MgB<sub>4</sub>(001)/Bi<sub>2</sub>TeO<sub>6</sub>(110) stack
functional: r2SCAN+rVV10
work of separation: 3.38 J/m²
shortest distance across: 1.39 Å
interface dipole: -0.661 eV

Au(111) on top of N-ended Ta<sub>2</sub>N(11−21)
functional: r2SCAN+rVV10
work of separation: 1.58 J/m²
work of adhesion (at most twice the metal's surface energy): 1.58 J/m²
spacing: 1.91 Å